Calculated properties

Within r2SCAN+rVV10, polar Pca2₁ Hf0.5Zr0.5O2 containing Sr on 6.25% of cation sites together with compensating O-site vacancies on 3.12% of O sites ((111) film at 0% biaxial strain, one quasi-random Hf15Zr15Sr2O62 cell, uniform polarization reversal with oxygen crossing the cation planes, through Pbcm) (remark: this method missed its lab check; real films switch at far lower fields) is found to have a homogeneous-switching coercive field from the path's steepest slope, forward of 17.8 MV/cm and a backward-switching intrinsic E_c, from the steepest gradient of the energy–polarization path of 17.0 MV/cm.

The (Zr_Al–Ge_Al) defect complex in wurtzite AlN in P6_3mc, no. 186 (charge -1, spin 1/2, about Cs symmetry, nucleus: Al with 4 N at 1.87 to 1.90 Å, 3.01 Å from the atom with the most spin, mean of 2 alike) was studied in r2SCAN on HSE06 geometries (remark: the isotropic part lacks core polarization), where its isotropic ²⁷Al HFCC equals 6.73 MHz and its axial part b of the aluminum-27 hyperfine interaction (A∥ = A_iso + 2b) equals 0.81 MHz.

The Ir_Ga defect in ordered Ga0.5Al0.5Sb in P-4m2, no. 115 (an ordered alloy, with the pure elements as reservoirs) was studied in rev-vdW-DF2 with HSE06 band edges (remark: a lower state may be missing; not checked against measurements), where its formation energy with the Fermi level at midgap equals 2.10 eV and its favoured charge state with the Fermi energy at the middle of the band gap equals 0.00 e.

Within r2SCAN ΔSCF on r2SCAN+rVV10 geometries, a surface O atom (bonded to Ti, and to Ti of the adsorbate; level with the adsorbate-free surface's top heavy atom; one of 2 alike) beside the adsorbed product of the step (O)2TiCl2* + H2O → (O)2TiCl(OH)* + HCl (earlier: TiCl4 binds at O-H and loses Cl as HCl, then the grafted group loses Cl as HCl to another O-H) on hydroxylated (001) face of anatase-phase TiO2 bearing 4.7 terminal OH groups per square nanometer (coverage 0.78 per nm²) (remark: its lab check passed, but had no case like this; the real surface's full reconstruction is left out; the product may have lower forms) is found to have a BE(O 1s) relative to E_vac of the surface prior to adsorption (single-line experimental calibration) of 535.96 eV, an O 1s chemical shift referenced to the substrate's own O 1s line of 0.31 eV, an O 1s core-level shift excluding final-state screening, relative to the same line of the substrate of -0.07 eV and a relaxation contribution to the O 1s chemical shift with respect to the substrate peak of 0.38 eV.

Within PBEsol on r2SCAN geometries, Ir-site Na in amorphous Ir45Ta55 (mean over sites) (remark: not checked against measurements; a learned potential made the glass; only 2 sites gave a value; sites were chosen for an easy hop of the host's atom) is found to have a binding energy with an adjacent iridium vacancy, positive when binding is favorable of 0.03 eV.

Within DFT (r2SCAN), chlorine trapped by the zirconium vacancy in ZrB2 in P6/mmm, no. 191 (Cl next to 4 B and 2 Zr) is found to have a Bader charge on Cl of -0.67 e and a chlorine atomic volume V from Bader partitioning of 14.8 Å3.

Within harmonic transition-state theory on r2SCAN+rVV10//rev-vdW-DF2, the reaction Al(CH3CH(CH2)CH3)2(Me-amd)* → Al(CH3CH(CH2)CH3)2* + Me-amd* on Al-terminated θ-CuAl2(001) (Me-amd: N,N'-dimethylacetamidinate) (remark: the same calculation in rev-vdW-DF2 missed its lab check on barriers; the path may rise further; only an estimate, as no saddle converged) is found to have a log10 of the reactive sticking coefficient at 300 °C of -0.2.

Within hybrid DFT (HSE06), a V_N–F pair near the Al2SiO5/GaN(0001) heterointerface (1.5 Å into the GaN from interface 1, the Ga face, (0001), of GaN against Al2SiO5) (remark: one site in one model; a metastable level; this method missed its lab check) is found to have a (+2/+1) charge transition level above the VBM of GaN of 2.75 eV.

an N-atom adlayer on TaSi2(10-12) (Si-terminated) (9.8 N atoms/nm²) was studied in BEEF-vdW on rescaled rev-vdW-DF2 geometries (remark: the same calculation in rev-vdW-DF2 missed its lab check on pure metals; the layer reconstructs the surface, and other reconstructions may be lower), where its integral adsorption energy per N atom relative to gaseous NH3 − 3/2 H2, negative if exothermic equals 0.00 eV.

Within r2SCAN ΔSCF on HSE06 geometries, an added Cl atom (bonded to 1 Si at 2.04 Å; 1.3 Å into the amorphous SiO2 from the Si/SiO2 interface at the channel's lower face) at a Si dangling bond (backed by two Si and one O) with added Cl (charge 0; 0.4 Å into the amorphous SiO2 from the Si/SiO2 interface at the channel's lower face) in a stack of La-doped HfO2/SiO2 on Si(001) (remark: atoms' shifts narrowly missed their lab check; one small model of the interface) is found to have a Cl 2p3/2 BE (vs. Si VBM, calibrated to one measured peak) of 198.84 eV.

An O atom (bonded to 4 Zn; 3.96 Å from the defect) at an O vacancy (charge 0; the missing O was bonded to 2 In and 2 Zn; nearest metals Zn at 1.6 Å, In at 1.9 Å, In at 2.4 Å, Zn at 2.6 Å and Ga at 3.3 Å) in In-Ga-Zn oxide (amorphous, 1:1:2 metal atomic ratio) was studied in HSE06 on r2SCAN geometries (remark: such values missed their lab check; a learned potential made the glass), where its electric quadrupole coupling constant C_Q of the O-17 nucleus equals -1.74 MHz.

Within LAK on r2SCAN geometries, InN (P63mc) with Se on 2.78% of the N sites (8.9×10²⁰ cm⁻³) (periodic array of neutral dopants, at the undoped r2SCAN lattice, no spin-orbit coupling) (remark: the same calculation in HSE06 missed its lab check) is found to have a Burstein–Moss shift ΔE_BM (undoped host, rigid bands, same electron concentration) of 1.673 eV, a rigid-band electron optical effective mass of the undoped host at equal carrier density of 0.413 mₑ and a rigid-band unscreened plasma energy of the pristine host at equal electron density of 1.72 eV.

Within r2SCAN+rVV10, a 5-layer stack of H-MoTe2 in AbA BcB AbA CaC AbA stacking (sites lettered from the bottom, anions in capitals) (remark: not checked against measurements) is found to have a difference in mean electrostatic potential at the atomic sites (layer 5 minus layer 4, counted from the bottom) of -55.0 mV and an interlayer charge transfer (electrons moving from layer 4 up to layer 5) of 1.64 ×10¹² cm⁻².

The reaction As-As + HCl → As-Cl + H-As of one molecule with one As-As bond in amorphous As2Se3 (at one 2.48 Å bond picked as typical, with the attacked As bonded to 2 Se and 1 As, and the leaving As to 2 Se and 1 As at angles of 97° and 102° to the bond) was studied in r2SCAN+rVV10 (remark: a learned potential made the glass; the attacked bond doesn't fully break), where its ZPE correction to the TS energy (relative to the gas-phase molecule and the empty glass) equals -0.06 eV and its zero-point vibrational energy correction to the reaction energy (isolated molecule and bare glass as reactants) equals 0.06 eV.

The etch step HF(g) → F (on 3 Ni) + H (on 3 Ni) (HF breaking its H-F bond) on bare Ni(111) surface (0.83 nm² cell) was studied in transition-state theory on RPBE//r2SCAN+rVV10 (remark: not checked against measurements), where its log10 r (r in s⁻¹ per free site) from the gas phase at 1 Torr, 25 °C equals -7.4, its log10 r (r in s⁻¹ per free site) from the gas phase at 1 Torr, 250 °C equals -2.8 and its log10 r (r in s⁻¹ per free site) from the gas phase at 1 Torr, 600 °C equals -0.2.

The reaction Y-O-H* + Zr(NMe2)4 → Y-O-Zr(NMe2)3* + HNMe2 (next cycle's ligand exchange; following O-H* + YCp3 → O-Y(C5H5)2* + CpH and then O-Y(C5H5)2* + H2O → O-Y(C5H5)(OH)* + CpH and then O-Y(C5H5)(OH)* + H2O → O-Y(OH)2* + CpH; the grafted Y is bonded to three O and one OH of the surface) on α-cristobalite SiO2(101) with a single-silanol surface concentration of 4.9 × 10¹⁴ cm⁻² (1.63 nm² cell) was studied in transition-state theory on HSE06-D3(BJ)//r2SCAN+rVV10 (remark: r2SCAN+rVV10 missed its lab check on barriers; a barrierless path may exist; a lower path may exist; a surface group had already gained or lost an atom, unlike in the equation; the starting fragment isn't quite the equation's), where its log10(k/s⁻¹) from the adsorbed state at 100 °C equals 7.7, its log10(k/s⁻¹) from the adsorbed state at 200 °C equals 8.8, its log10(k/s⁻¹) from the adsorbed state at 300 °C equals 9.5 and its log10(k/s⁻¹) from the adsorbed state at 400 °C equals 10.0.

Within DFT (PBEsol), randomly distributed substitutional Al on Si sites in NiSi in Pnma, no. 62 (3.1 per 100 lattice sites, or 6% of the Si sites) is found to have a density of states at the Fermi level of 0.25 states/(eV atom).

Within rev-vdW-DF2//r2SCAN+rVV10, the reaction O-H* + AlMe2(OiPr) → O-AlMe(OiPr)* + CH4 (first ligand exchange) on hydroxylated wurtzite ZnO(0001) with 5.6 bridging OH/nm² (1.08 nm² cell) (remark: not checked against measurements; the polar slab has an unscreened field) is found to have a ΔE_ads before reaction (negative if bound) of -2.66 eV, an E(separated products) − E(separated reactants) of -3.21 eV, a reaction energy for the lowest-energy site found, between separated reactants and separated products of -3.61 eV, an E_rxn with the gaseous product still adsorbed, relative to the separated reactants of -3.42 eV and a ΔE_des of the gaseous product of 0.21 eV.

Within r2SCAN on r2SCAN+rVV10 geometries, a surface Zr atom (bonded to 7 O, and to O of the adsorbate; 1.2 Å below the adsorbate-free surface's top heavy atom) beside intact adsorbed CoCp(CO)2 on hydroxylated monoclinic ZrO2(-111), with 4.5 bridging OH per nm² (coverage 0.75 per nm²) is found to have an initial-state Bader charge of Zr (no core hole) of 2.69 e.

the reaction MoH2Cp2* + H* → MoHCp2* + H2* on Mo(110) precovered with 4.6 H per nm² (1.75 nm² cell) was studied in r2SCAN+rVV10//rev-vdW-DF2 (remark: the same calculation in rev-vdW-DF2 missed its lab check on clean surfaces' barriers; the clean surface was searched harder than the layer; only an estimate, as no saddle converged; the clean surface's cell may differ in width; the clean surface's value is doubtful), where its coverage-induced shift of the transition-state energy from its clean-surface value, both relative to the gas phase equals -0.53 eV.

An Al atom (bonded to 3 O at 1.82 to 1.86 Å and 3 Mo at 2.78 to 3.00 Å; 2.3 Å into the amorphous Al2O3 from the electrode's outer plane) in a stack of amorphous Al2O3 between Mo(110) electrodes was studied in LAK ΔSCF on r2SCAN geometries (remark: atoms' shifts narrowly missed their lab check; one small model of the interface; the stack has a lower, rebuilt form; the oxide's binding energies are probably too high), where its Al 2p CEBE (zero at E_F, scale calibrated to one measured line) equals 74.01 eV.

the third transition state in the aqueous oxidation of the Si-Si bond of Si(OH)3-SiH2CH3 (a cluster model of carbon-doped silicon) by peracetic acid (3 further explicit waters, etchant at 1 mol/L, multistep oxidation; at this point: Si-O forms, Si-Si breaks, O-O breaks and H transfer) was studied in B3LYP-D4/C-PCM, where its Si-Si bond distance (bond to the leaving group) equals 2.419 Å and its magnitude of the imaginary vibrational frequency equals 440 1/cm.

The (Ge_C–Al_C) defect complex in diamond (C) (in its lowest form at each charge) was studied in DD-r2SCAN (remark: the pair may not be bound), where its relaxation volume in charge state 0 equals 19.2 Å3, its strain derivative of the formation energy in charge state 0 under tensile biaxial strain in the (001) plane equals -1003 meV/%, its minimum ∂E_form/∂ε over orientations, uniaxial tension along [110] with lateral relaxation, charge state 0 equals -613 meV/% and its dE_f/dε for uniaxial stress ∥ [110] (ε > 0 in tension, q = 0, max. over orientations) equals -380 meV/%.

Within CCSD(T)//ωB97X-D3(BJ), the gas-phase dissociation VEtCl3 → VCl3 + C2H5 (remark: not checked against measurements; some of this molecule's thresholds have a large triples correction) is found to have a BDE at 0 K of 1.90 eV.

Within PBEsol on r2SCAN geometries, the Ir_Ta defect in Ta4N5 in I4/m, no. 87 (remark: not checked against measurements) is found to have a heat of solution of iridium (references: bulk Ir and bulk Ta) of 5.93 eV.

gaseous ZrCl2(dmae) (name: dichloro(2-dimethylaminoethoxo)zirconium) was studied in ωB97M-V//ωB97X-D3(BJ) (remark: not checked against measurements), where its adiabatic ionisation energy equals 5.70 eV.

HF/HCl attack on the Si–O bond of Si(NH2)2(OH)–OSiH3 (SiON cluster model) in water (3 further explicit waters, etchant at 1 mol/L, its parts already together, an alternative to the lowest path found, associative path) was studied in r2SCAN-D4/SMD//B3LYP-D4 (remark: this method missed its lab check), where its Gibbs energy of activation at 25 °C taken as the largest increase from the reactants or any preceding minimum equals 40.2 kJ mol⁻¹.

Within CCSD(T)//ωB97X-D3(BJ), the gas-phase dissociative ionization e⁻ + Ru(MeCp)H → RuH + MeCp⁺ + 2 e⁻ (remark: not checked against measurements; some of this molecule's thresholds have a large triples correction; a ground state's spin is unsure) is found to have a thermochemical threshold E_th(0 K) of 12.19 eV.

gaseous YH(NMe2)2 (name: bis(dimethylamido)hydridoyttrium) was studied in binary-encounter-Bethe (BEB) theory on G0W0 levels//ωB97X-D3(BJ) (remark: not checked against measurements), where its Maxwellian electron-impact ionization rate coefficient at T_e = 2 eV equals 1.3e-15 m³/s, its Maxwellian electron-impact ionization rate coefficient at T_e = 3 eV equals 7.9e-15 m³/s, its Maxwellian electron-impact ionization rate coefficient at T_e = 5 eV equals 4.1e-14 m³/s and its Maxwellian electron-impact ionization rate coefficient at T_e = 10 eV equals 1.8e-13 m³/s.

H atom transfer from adsorbed N(CH3)2 to the Al-terminated NiAl(100) surface, leaving CH3NCH2* was studied in RPBE//rev-vdW-DF2 (remark: not checked against measurements), where its reaction energy for separately adsorbed reactants and products equals -0.38 eV.

Within PBEsol ΔSCF on r2SCAN+rVV10 geometries, an O atom (in a molecule with no bond to the surface; bonded to H and C; accepting an H bond from N, donating an H bond to N) of intact adsorbed EtCOOH on β-Si3N4(0001) surface with 6.0 NH2 and 6.0 NH groups per nm² (coverage 0.67 per nm²) (remark: its lab check passed, but had no case like this) is found to have a BE(O 1s) relative to E_vac of the surface prior to adsorption (single-line experimental calibration) of 536.68 eV.

Within RPBE//rev-vdW-DF2, Al(CH3) on Al/Rh-terminated RhAl(110) in the presence of preadsorbed chlorine (4.0 × 10¹⁴ atoms/cm²) (1.01 nm² cell) (remark: the same calculation in rev-vdW-DF2 missed its lab check on clean surfaces) is found to have an E_f [reference phases: Al(s), CH4(g), H2(g)] of -0.61 eV and a change in adsorption energy relative to the clean surface (positive = weaker binding) of 0.03 eV.